DFT results

According to r2SCAN+rVV10 on rev-vdW-DF2 geometries, an ordered monolayer of the thiol C12H26S (R-SH → RS* + H*, R = dodecyl, H* on a surface anion) on bare rutile TiO2(110) (molecular coverage 3.49 nm⁻², 2 per periodic cell) (remark: this kind of calculation missed its lab check; sensitive to the slab's thickness; such changes were mostly too negative; protons moved, so the layer isn't quite the equation's product) has a work function change upon coating (vacuum level shift, no band bending) of -1.18 eV.
At the r2SCAN+rVV10 on rev-vdW-DF2 geometries level, an ordered monolayer of the thiol C11H24S (R-SH → RS* + ½ H2, R = undecyl) on bare W(110) (4.72 molecules per nm², 1 per cell) (remark: this kind of calculation missed its lab check; such changes were mostly too negative) shows a change in work function after coating (Δφ) of -2.17 eV.
At the rev-vdW-DF2 level, an ordered monolayer of the carboxylic acid C12H22O2 (R-COOH → RCOO* + ½ H2, R = undec-10-enyl) on bare (111)-oriented copper surface (molecular coverage 4.55 nm⁻², 1 per periodic cell) (remark: this kind of calculation missed its lab check; such changes were mostly too negative) shows a change in work function after coating (Δφ) of -0.72 eV.
According to r2SCAN+rVV10 on rev-vdW-DF2 geometries, an ordered monolayer of the aminosilane C15H35NOSi (O-H* + R-SiMe2(NMe2) → O-SiMe2R* + HNMe2, R = 11-hydroxyundecyl) on hydroxylated α-quartz SiO2(0001) (9.7 geminal silanols/nm²) (molecular coverage 3.25 nm⁻², 2 per periodic cell) (remark: this kind of calculation missed its lab check; such changes were mostly too negative) has a work function change upon coating (vacuum level shift, no band bending) of -0.93 eV.
According to optB88-vdW on rev-vdW-DF2 geometries, an ordered monolayer of the thiol C12H23F3S (R-SH → RS* + ½ H2, R = 12,12,12-trifluorododecyl) on bare Co(0001) (3.81 molecules per nm², 1 per cell) (remark: this kind of calculation missed its lab check; such changes were mostly too negative; noisy by about 0.05 eV) has a change in work function after coating (Δφ) of -1.01 eV.
According to r2SCAN+rVV10 on rev-vdW-DF2 geometries, an ordered monolayer of the alkyne C14H26 (Si-H* + R-C≡CH → Si-CH=CHR*, R = dodecyl) on H/Si(100)-(2×1) (1 H on each dimer atom) (molecular coverage 3.38 nm⁻², 2 per periodic cell) (remark: this kind of calculation missed its lab check; such changes were mostly too negative) has a work function change upon coating (vacuum level shift, no band bending) of -0.87 eV.
At the rev-vdW-DF2 level, an ordered monolayer of the phosphonic acid C11H25O3P (R-PO(OH)2 → RPO3H* + H*, R = undecyl, H* on a surface anion) on clean monoclinic HfO2(001) (molecular coverage 2.53 nm⁻², 2 per periodic cell) (remark: this kind of calculation missed its lab check; such changes were mostly too negative; protons moved, so the layer isn't quite the equation's product; includes a rearrangement of the surface) shows a work function change upon coating (vacuum level shift, no band bending) of -2.00 eV.
At the optB88-vdW on rev-vdW-DF2 geometries level, an ordered monolayer of the alkyne C20H38 (R-C≡CH → RCC* + ½ H2, R = octadecyl) on bare (0001)-oriented ruthenium surface (molecular coverage 5.29 nm⁻², 1 per periodic cell) (remark: this kind of calculation missed its lab check; such changes were mostly too negative; noisy by about 0.05 eV) shows a change in work function after coating (Δφ) of -1.45 eV.